When cubic Pd20Si6Sr3 (space group Fm-3m) is calculated with DFT (r2SCAN), the unscreened intraband plasma energy is 3.11 eV, the lowest volume plasmon energy Ep is 23.13 eV, the localised surface plasmon Q factor (−ε1/ε2) for 633 nm light is 0.39, the total solar absorptance of an opaque surface is 44 %, the luminous transmittance T_lum for a 10 nm thin film is 34 % and the mean imaginary part of the interband dielectric function from 800 to 2500 nm is 30.

We ran DFT (r2SCAN) on ScRuSn (space group P4/nmm) and found that its magnitude of the Ru quadrupole coupling constant is 42.0 MHz, its highest Ru NQR frequency is 12.6 MHz, its Vzz(Sn) is -4.52 ×10²¹ V/m² and its Sn quadrupolar asymmetry parameter ηQ is 0.00.

When tetragonal In3SbTe2 (space group I4/mmm) is calculated with r²SCAN+rVV10 (remark: metallic, and in good metals electrons carry most of the heat), the bulk/shear modulus ratio is 2.03, the longitudinal sound velocity vL is 3.59 km s⁻¹, the transverse wave speed cT is 1.95 km s⁻¹, the Debye-averaged speed of sound is 2.18 km s⁻¹, the Debye temperature (ΘD) is 212 K and the κ_min is 0.44 W/m-K.

We ran DFT (r2SCAN) on Mg3Rh2CuIn3 (space group P-62m) and found that its incompressibility is 92 GPa.